Computed values

With DFT-r2SCAN, we obtain for orthorhombic TiSi₂ (titanium disilicide) [Cmcm, no. 63] (C49 phase (a < c < b setting), shear on the (010) plane in the [001] direction, remaining stress components relaxed to zero) a ρv² of the slowest elastic wave under 17.5% shear strain of 12.2 GPa.